First-principles data

compound  space group  theory  N(E) within ~0.4 eV of EF [states/eV per atom]
AgAlMo3Nb3  R3, rhombohedral  DFT-HSE06  0.809